Simulation summary

Compound	System	Method	Remark	log K for binding at 25 °C
aqueous complexation reaction [Ce(H2O)8]³⁺ + NCS⁻ = [Ce(NCS)(H2O)7]²⁺ + H2O	ligand, in any protonation state: thiocyanate	r2SCAN-D4/SMD//B3LYP-D4 with 12 explicit outer waters	the same calculation in ωB97M-V/SMD missed its lab check; the method's mean absolute error on like measurements is 2.9 log units; Ce's f orbital was held fixed, which can move it by several kJ/mol	1.5
reaction [Hg(C2H3N3)(H2O)5]²⁺ + C2H3N3 ⇌ [Hg(C2H3N3)2(H2O)3]²⁺ + 2 H2O in aqueous solution	ligand, in any protonation state: 1,2,4-triazole	PBE0-D3(BJ)/SMD//B3LYP-D4 with no outer waters	the same calculation in ωB97M-V/SMD missed its lab check; the method's mean absolute error on like measurements is 10.0 log units; a structure keeps a stray imaginary mode	7.7